DFT results

rhombohedral AlTa2N3 in R3m was studied in r2SCAN, where its net moment equals 0.0 μB/atom.
monoclinic Ca2AcSbO6 in Pc was studied in r2SCAN, where its volume equals 14 Å³/atom.